Calculated properties

Q: What does HSE06 on r²SCAN geometries give for an O atom (bonded to 2 Ga and 1 Zn; 3.47 Å from the defect) at an O vacancy (charge +2; the missing O was bonded to 1 In and 3 Zn; nearest metals Zn at 2.1 Å, In at 2.2 Å, Zn at 2.7 Å, Zn at 2.8 Å and Ga at 3.3 Å) in amorphous InGaZnO4 of low density (5.53 g/cm³) (remark: such values missed their lab check; a learned potential made the glass; the sign means little, as η is near 1)?
A: The ¹⁷O quadrupolar coupling constant C_Q is 5.39 MHz.